Si-terminated MnP-type RhSi(011) slab with O in a subsurface interstitial position, axes b < a < c, the most weakly bound atom of an adsorbed layer of 10.1 O atoms/nm² (8 per cell), with the others left on the surface, most stable site 2.15 to 4.3 Å deep; rev-vdW-DF2 (remark: this method missed its lab check on pure metals; the layer reconstructs the surface, and other reconstructions may be lower; a whole plane shifted sideways, so it may depend on the slab's size; reference state: metastable, as a structure with a displaced host atom lies over 1 eV lower); energy referenced to oxygen adsorbed on the surface: 0.85 eV
subsurface O interstitial in Ru(0001), the most weakly bound atom of an adsorbed layer of 10.5 O atoms/nm² (6 per cell), with the others left on the surface, most stable site 2.15 to 4.3 Å deep; RPBE on rescaled rev-vdW-DF2 geometries (remark: the same calculation in rev-vdW-DF2 missed its lab check on pure metals); energy referenced to oxygen adsorbed on the surface: 3.35 eV
subsurface interstitial O under the Pt(111) surface, the most weakly bound atom of an adsorbed layer of 14.8 O atoms/nm² (7 per cell), with the others left on the surface, most stable site up to 2.15 Å deep; RPBE on rescaled rev-vdW-DF2 geometries (remark: the same calculation in rev-vdW-DF2 missed its lab check on pure metals; a host atom moved far off its site; metastable, as a structure with a displaced host atom lies lower; reference state: metastable, as a structure with a displaced host atom lies over 1 eV lower); energy referenced to oxygen adsorbed on the surface: -0.92 eV